Ni₂Zn₂Ge, thin (101̄0)-oriented layer, ≈14-Å-thick layer, indices in the ordered crystal's lattice basis | DFT (PBEsol) | DOS within ~0.2 eV of EF: 0.456 states/eV per atom